First-principles data

formula	space group	functional	remark	me* [m₀]
CdCl2	R-3m	DFT-LDA	-	0.35
NaLaTi2O6	P4/mmm	r²SCAN	doubtful	0.66